First-principles data

DFT-r2SCAN run on wurtzstannite Cu2GeHgS4, Cu_Hg + Hg_Cu antisite pair, charge: 0 finished: energy cost of swapping two nearby atoms = 0.35 eV
r2SCAN+rVV10 with HSE06 band edges run on ordered CdTe0.75Se0.25 in P-43m, No. 215, Li substituting for Cd (LiCd), under the most favorable growth conditions for the defect finished: defect formation energy ΔH_D,q (q = 0, E_F = E_V) = 1.07 eV, defect formation energy ΔH_D,q (q = -1, E_F = E_V) = 1.14 eV
r2SCAN with HSE06 band edges run on CaAs2O6 in P-31m, V on Ca's site (remark: further charges may be stable) finished: ZPL (h⁺ capture at q = 0) = 3.12 eV, reorganization energy for hole capture by the q = 0 defect = 0.82 eV, ⟨ħω⟩ (h⁺ capture, initial q = 0) = 71 meV, lower bound on the HR factor for hole capture at charge 0 = 11.6, crossing-point barrier for nonradiative multiphonon hole capture by the center in charge state 0 = 1.61 eV, E_em (radiative h⁺ capture, initial charge 0) = 2.30 eV
DFT-r2SCAN run on Cl12CoSc7(11-20) surface in R-3, No. 148, terminated by Cl over Cl finished: outward relaxation of surface Cl atoms relative to the slab center = -0.09 Å
DFT-r2SCAN run on Au4CaSi2(001) surface in Cmmm, No. 65, terminated by Au2Si2 over CaAu2 finished: workfunction = 5.08 eV
DFT-HSE06 run on wurtzite GaN in P63mc, C on N's site next to a vacancy of Ga (remark: C_N–v_Ga(+4) can rearrange into a lower defect; C_N–v_Ga can rearrange into a lower defect; shallow levels aren't counted) finished: maximum stable charge = 4 e
r2SCAN+U run on CaFe2O14P4(112) surface in P-1, No. 2, terminated by O over O and O finished: E_surf = 0.80 J/m²
r2SCAN+rVV10 run on Cs3HgBr5 in Pnma, (010) surface, ending in Cs over Br finished: outward relaxation of surface Cs atoms relative to the slab center = -0.34 Å
DFT-r2SCAN run on cubic double perovskite BaBiO3(211) surface, terminated by half a layer of BaBiO over 2 O finished: workfunction = 3.53 eV
DFT-HSE06 run on H-LaBO3 in P21/m, (11-1) surface, ending in O over O and O, from the bulk band edges finished: ionization potential (IP) = 7.05 eV
r2SCAN+rVV10 with HSE06 band edges run on ordered SrSe0.75S0.25 in P4/mmm, No. 123, N substituting for Se (NSe), Wyckoff position 2g (0, 0, 0.25) finished: no. of unpaired e⁻ (charge +1) = 2, no. of unpaired e⁻ (charge 0) = 1, no. of unpaired e⁻ (charge -1) = 0.00
DFT-HSE06 run on orthorhombic ZnGeN2 in Pna21, Al on Zn's site finished: (+1/0) level relative to the valence band maximum = 3.22 eV, (+1/0) level's depth below the conduction band minimum = 0.03 eV
DFT-r2SCAN run on AlAsSeZn(11-20) surface in R3m, No. 160, terminated by AlAsSeZn over AlAsSeZn, from the bulk band edges finished: CBM depth below vacuum = 3.71 eV
r2SCAN on a learned potential's paths run on Ag2S4SiZn in Pc, No. 7, Ag vacancy (V_Ag) diffusion, ion charge: 1, path: the easiest that leads in all three directions finished: E_m (3D) = 0.52 eV
DFT-HSE06 run on O9P2Th2(100) surface in Cmce, No. 64, terminated by 2 O over Th2O5P2, from the bulk band edges finished: ionization potential (IP) = 8.27 eV
r2SCAN with HSE06 band edges run on Ga2S3 in Imm2, No. 44, N substituting for S (NS), 4d site at (0, 0.33, 0.24) (remark: further charges may be stable) finished: no. of unpaired e⁻ (charge 0) = 1, no. of unpaired e⁻ (charge -1) = 0.00
r2SCAN+rVV10 run on AsGe3Te4Y8(01-12) surface in R-3m, No. 166, terminated by 2 Y over GeAsTe2 and, on the other side, terminated by 2 Y over Ge2Te2 finished: average surface energy = 0.82 J/m², mean surface stress (f_xx + f_yy)/2 (tension positive) = 1.2 N/m
DFT-HSE06 run on zinc-blende ZnSe in F-43m, interstitial Se finished: emission FWHM at 300 K for electron capture in charge state +1 = 0.31 eV
r2SCAN with HSE06 band edges run on Bi2O7Si2 in C2/m, No. 12, O self-interstitial (O_i) finished: (+1/0) level relative to the valence band maximum = 0.36 eV, (+1/0) level's depth below the conduction band minimum = 3.12 eV, (0/-1) level relative to the valence band maximum = 1.26 eV, (0/-1) level's depth below the conduction band minimum = 2.22 eV, (-1/-2) level relative to the valence band maximum = 1.27 eV, (-1/-2) level's depth below the conduction band minimum = 2.22 eV
DFT-HSE06 run on AgGaGeSe4(110) surface in I-4, No. 82, terminated by AgGaSe2 over Se, from the bulk band edges finished: ionization potential (IP) = 6.92 eV
r2SCAN with HSE06 band edges run on S3Sr in P-42_1m, No. 113, P substituting for S (PS), Wyckoff position 2c at (0, 0.5, 0.19), growth conditions giving the defect its lowest formation energy (remark: further charges may be stable) finished: formation energy for E_F in the middle of the band gap = 1.84 eV
DFT-r2SCAN run on TeZn in F-43m, No. 216, diffusion of interstitial Mo, zinc-blende, neutral charge state (remark: The search reached its limit of time before it had tried every likely hop, so a lower path is likelier than usual; At the highest saddle the closed shell isn't the lowest electronic state; If the spin changes on the way, to 4 unpaired electrons, the barrier in r2SCAN could be as low as 0.58 eV; If the spin changes on the way, to 4 unpaired electrons, the barrier in HSE06 could be as low as 0.59 eV; If the spin changes on the way, to 2 unpaired electrons, the barrier in r2SCAN in the smaller cell could be as low as 1.16 eV) finished: migration barrier for 3D diffusion = 1.97 eV
r2SCAN with HSE06 band edges run on AlVO4 in P-1, O vacancy, site 2i at 0.16 0.37 0.67, in the growth that favours it most (remark: further charges may be stable) finished: formation energy for E_F in the middle of the band gap = 2.77 eV
DFT-r2SCAN run on AlCs3O3(010) surface in P2_1/c, No. 14, terminated by Cs over Cs and O, from the bulk band edges finished: CBM depth below vacuum = -0.61 eV